Computed values

| crystal | system | theory | remark | log10 of the uptake rate ratio, TiN(100) versus SiO2, 150 °C |
|---|---|---|---|---|
| bare TiN(100) versus amorphous SiO2 with 4.1 OH per nm² | initial uptake of tricarbonyl(cycloheptatriene)molybdenum after the inhibitor butanal (100 Pa; a layer with a one-molecule gap in each cell wherever it stays), precursor at 10 Pa | transition-state theory on r2SCAN+rVV10 (no better than guessing on published processes) | this method missed its lab check on sticking probabilities; first steps on ideal surfaces, not a film's selectivity; one patch of a glass that a learned potential made; the slab has a lower form; this approach missed its lab check on selectivity; uptake on SiO2 may be too low; uptake on TiN(100) is rough | -15.4 |